Crystal & Symmetry & Case & Theory & Conduction band minimum below the vacuum level [eV] \\
\hline
monoclinic Ga₃Se₂S & Cm & 2D sheet, 2 ML & DFT (LDA) & 4.13 \\